Simulation summary

cassiterite (SnO$_2$), Mo on the Sn site (Mo$_{\mathrm{Sn}}$), atoms exchanged with reservoirs of the pure elements
functional: r2SCAN with HSE06 band edges
remark: not checked against measurements
formation energy ΔE$_f$ with the Fermi level at the center of the bandgap: -1.66 eV
preferred defect charge q with the electron chemical potential at mid-gap: 2 e